Computed values

[PBEsol on r²SCAN geometries] ZnO (No. 186), slip by 1/3[-12-10] on the (10-10) plane, n-type with n = 10×10²⁰ /cm³, glide between planes spaced 1.87 Å (remark: not checked against measurements): unstable SFE with out-of-plane relaxation only = 1065 mJ/m²
[PBEsol on r²SCAN geometries] WSi2 (I4/mmm), slip by [100] on (011), between atomic planes 1.00 Å apart, under 3% tensile strain along the plane's normal, counting the work against that constant stress (remark: not checked against measurements): unstable SFE with out-of-plane relaxation only = 1578 mJ/m²
[PBEsol on r²SCAN geometries] Nb (No. 229), slip by 1/2[1-11] on the (110) plane, in-plane biaxial strain of −2% (negative = compressive) (remark: not checked against measurements): unstable SFE with out-of-plane relaxation only = 680 mJ/m²
[PBEsol on r²SCAN geometries] Hf (No. 194), slip by 1/3[-12-10] on the (10-11) plane (remark: not checked against measurements): unstable stacking fault energy γ_usf with in-plane relaxation also allowed = 809 mJ/m²